Computed values

## HfTaTi2Se8 (C2/m), sheet, 1 layer
SOGGA results
remark: doubtful: it includes the strain energy of another functional's geometry
energy of formation: -1.04 eV/atom

## TiSnSe2Te2 (P2/m), sheet, 1 layer
HSE06+D3(BJ) results
remark: doubtful: it includes the strain energy of another functional's geometry
energy of formation: -0.44 eV/atom

## monoclinic In3GaAl2N6 (C2, monoclinic)
HSE06 results
energy of formation: -0.50 eV/atom

## tetragonal V2RhPd2 (I4/mmm, tetragonal)
PET-OMat-S (machine-learned potential) results
energy of formation: -0.32 eV/atom

## AuN2Te (P-1)
PET-OMat-S+D3(BJ) (machine-learned potential) results
energy of formation: -0.02 eV/atom

## hR24-tungsten triboride
PBEsol results
energy of formation: -0.33 eV/atom

## monoclinic CaH2PbO2Br2 (Cm, monoclinic)
HSE06 results
energy of formation: -1.60 eV/atom

## monoclinic Sb3Te2Se2 (C2/m, monoclinic)
r²SCAN+D3(BJ)-ATM results
remark: doubtful: it includes the strain energy of another functional's geometry
energy of formation: -0.12 eV/atom

## Sr3Ca3Ga4P8 (C2)
PBEsol results
energy of formation: -0.89 eV/atom

## monoclinic Lu4PdAuCu2 (Pm, monoclinic)
r2SCAN results
energy of formation: -0.62 eV/atom

## Ca2Pt2Sn (Immm)
N12 results
remark: doubtful: it includes the strain energy of another functional's geometry
energy of formation: -0.80 eV/atom

## tetragonal Cd4SeSPo2 (I-4, tetragonal)
WC results
energy of formation: -0.33 eV/atom

## monoclinic Fr6H2Br3F (Cm, monoclinic)
PBEsol results
energy of formation: -1.34 eV/atom

## monoclinic W6Mo3Cr3C2N10 (Cm, monoclinic)
HSE06 results
remark: doubtful: it includes the strain energy of another functional's geometry
energy of formation: -0.08 eV/atom

## rhombohedral AuSnSb (R3, rhombohedral)
HSE06 results
remark: doubtful: it includes the strain energy of another functional's geometry
energy of formation: 0.01 eV/atom

## Mg3PdGa2Al3 (P-62m)
r2SCAN results
energy of formation: -0.34 eV/atom